Computed values

According to AM05, hexagonal Ti2Zn (P63/mmc, No. 194) (at the lattice parameters of Ti2Al) has a density of states within about 0.2 eV of the Fermi level of 1.724 states/eV per atom and a largest spin moment on one atom of 0.000 μB. At the SCAN level, tetragonal SrRuP (P4/nmm, No. 129) shows a density of states within about 0.2 eV of the Fermi level of 0.515 states/eV per atom. At the HSE06 level, hexagonal Y2In (P63/mmc, No. 194) shows a density of states within about 0.2 eV of the Fermi level of 1.058 states/eV per atom. According to vdW-DF3-opt1, cubic CuZnGe (F-43m, No. 216) (at the lattice parameters of AuZnGe) has a density of states within about 0.2 eV of the Fermi level of 0.367 states/eV per atom and a mean Fermi velocity of 10.11 10⁵ m/s. According to r2SCAN, tetragonal Rh5Zn (P4/mmm, No. 123) has a density of states within about 0.2 eV of the Fermi level of 1.210 states/eV per atom. At the LDA level, In4NAs3 (Amm2) shows a density of states within about 0.2 eV of the Fermi level of 0.172 states/eV per atom. At the HSE06 level, tetragonal Ti4ZrRh (P4/mmm, No. 123) shows a density of states within about 0.2 eV of the Fermi level of 0.565 states/eV per atom. At the WC level, cubic MgZrIrCo (F-43m, No. 216) (biaxial ε∥ = -1.5%, (110) plane) shows a density of states within about 0.2 eV of the Fermi level of 0.346 states/eV per atom and a mean Fermi velocity of 3.307 10⁵ m/s. According to vdW-DF3-opt2, tetragonal Ti2Pt2Ni2InAl (P-4m2, No. 115) (external pressure of 9 GPa) has a density of states within about 0.2 eV of the Fermi level of 0.792 states/eV per atom. At the rev-vdW-DF2 level, Ru4NiPdAl4 (Amm2) (-1% uniaxial strain along [001]) shows a density of states within about 0.2 eV of the Fermi level of 1.062 states/eV per atom. According to LDA, tetragonal SrPb4 (I4/mmm, No. 139) has a density of states within about 0.2 eV of the Fermi level of 0.408 states/eV per atom. According to r2SCAN-L, tetragonal CaAuRuSi2 (I-4m2, No. 119) has a density of states within about 0.2 eV of the Fermi level of 0.527 states/eV per atom. According to LDA, trigonal Ni2In3 (P-3m1, No. 164) (under uniaxial strain of +1.6% in the [11-20] direction) has a density of states within about 0.2 eV of the Fermi level of 0.334 states/eV per atom, an energy relative to the unstrained cell of 1.760 meV/atom and a uniaxial stress, positive in tension of 1.957 GPa. At the HSE06 level, rhombohedral HfCuNi3Zn (R3m, No. 160) shows a density of states within about 0.2 eV of the Fermi level of 0.455 states/eV per atom. According to sX-LDA, trigonal Sc3Te2Se (P-3m1, No. 164) has a density of states within about 0.2 eV of the Fermi level of 0.599 states/eV per atom. According to PBEsol, tetragonal W2RhAl (I4/mmm, No. 139) (at the lattice parameters of W2RhCo) has a density of states within about 0.2 eV of the Fermi level of 0.683 states/eV per atom, a mean Fermi velocity of 4.252 10⁵ m/s, a Drude plasma energy (mean over directions) of 5.289 eV, a Drude plasma energy (in the basal plane) of 5.842 eV, a Drude plasma energy (along c) of 3.959 eV and a resistivity times mean free path, ρλ (mean over directions) of 8.995 10⁻¹⁶ Ω m². According to r2SCAN, rhombohedral Ag2SnSb (R3m, No. 160) has a density of states within about 0.2 eV of the Fermi level of 0.386 states/eV per atom, a mean Fermi velocity of 8.574 10⁵ m/s, a Drude plasma energy (mean over directions) of 5.901 eV, a Drude plasma energy (in the basal plane) of 5.528 eV, a Drude plasma energy (along c) of 6.585 eV and a resistivity times mean free path, ρλ (mean over directions) of 13.28 10⁻¹⁶ Ω m². At the r2SCAN+SOC level, tetragonal RhPt (P4/mmm, No. 123) shows a density of states within about 0.2 eV of the Fermi level of 1.565 states/eV per atom. At the HSE06 level, ZrIr2As2 (I4/mmm) (on the lattice of ZrCo2As2) shows a density of states within about 0.2 eV of the Fermi level of 0.480 states/eV per atom. According to HSE06, rhombohedral CdGaBiSe (R3m, No. 160) has a density of states within about 0.2 eV of the Fermi level of 0.020 states/eV per atom. At the LAK level, cubic TaW2Ru (F-43m, No. 216) shows a density of states within about 0.2 eV of the Fermi level of 0.661 states/eV per atom. At the optB86b-vdW level, Cu2Te2S (C2/m) (on the lattice of Ag2Te2S) (remark: doubtful: a control may not isolate what it is meant to, or may not be quite as described) shows a density of states within about 0.2 eV of the Fermi level of 0.585 states/eV per atom. At the HSEsol level, Ge3Se (Cmcm) shows a density of states within about 0.2 eV of the Fermi level of 0.348 states/eV per atom. At the HISS level, Mg2PtZn (P63/mmc) shows a density of states within about 0.2 eV of the Fermi level of 0.412 states/eV per atom.